Sr2PbBiP (P21/m) | r²SCAN+rVV10 | effective mass of electrons along the crystallographic b axis 0.078 m0 | electron mass 5° off the [101] direction 0.24 m0 | electron mass 2° off the [10−1] direction 0.95 m0